DFT results

formula; case; functional; remark; Arrhenius activation energy of desorption of the gaseous product (250 °C) [eV]; log10 of the rate constant of desorption of the gaseous product in s⁻¹ (250 °C)
amorphous SiO2 with 4.1 OH per nm²; "reaction [C4H9O3P]H* + HfCl4 → [C4H9O3P]HfCl3* + HCl at a full inhibitor layer of butylphosphonic acid (bound by BuPO3H2 + OH* → PC4H10O3* + H2O; 3.4 per nm²), 1.45 nm² cell, gas at 10 Pa"; transition-state theory on rev-vdW-DF2//r²SCAN+rVV10; "not checked against measurements; a chelated product may be lower; one patch of a glass that a learned potential made; the separated products may be too high; the slab has a lower form; with estimated vibrations"; 0.31; 12.4
HfO₂(1̄11) (monoclinic, hydroxylated, terminal OH 2.3/nm², bridging OH 2.3/nm²); reaction O-H* + MoO2Cl2 → O-MoO2Cl* + HCl, 1.31 nm² cell, gas at 10 Pa; transition-state theory on HSE06-D3(BJ)//r²SCAN+rVV10; "not checked against measurements; with estimated vibrations"; 0.38; 11.4
amorphous Si₃N₄ with 4.3×10¹⁴ cm⁻² NH₂ and 4.3×10¹⁴ cm⁻² NH; "reaction Mo(cht)(CO)3 → Mo(cht)(CO)2* + CO (Mo(cht)(CO)3 = tricarbonyl(cycloheptatriene)molybdenum) at a full inhibitor layer of butanal (bound by butanal → C4H8O*; 0.9 per nm²), 1.16 nm² cell, gas at 10 Pa"; transition-state theory on HSE06-D3(BJ)//r²SCAN+rVV10; "not checked against measurements; its edge-sharing tetrahedra may be unusually reactive; one patch of a glass that a learned potential made; the slab has a lower form; with estimated vibrations"; 0.17; 12.0
amorphous Al₂O₃ surface bearing 7.2 OH groups per nm²; "reaction CH3S* + H* → MeSH at a full inhibitor layer of methanethiol (bound by MeSH + OH* → CH3S* + H2O; 4.5 per nm²), 1.11 nm² cell"; transition-state theory on HSE06-D3(BJ)//r²SCAN+rVV10; "r2SCAN+rVV10 missed its lab check on layers' densities and losses; one patch of a glass that a learned potential made; the slab has a lower form; with estimated vibrations"; 1.02; 7.1
amorphous TiO₂ surface bearing 4.1 OH groups per nm²; reaction O-H* + MoO2(acac)2 → O-MoO2(acac)* + Hacac (MoO2(acac)2 = bis(acetylacetonato)dioxomolybdenum), 1.46 nm² cell, gas at 10 Pa; transition-state theory on optB88-vdW//r²SCAN+rVV10; "not checked against measurements; a lower, reacted state exists; one patch of a glass that a learned potential made; with estimated vibrations"; 1.00; 8.3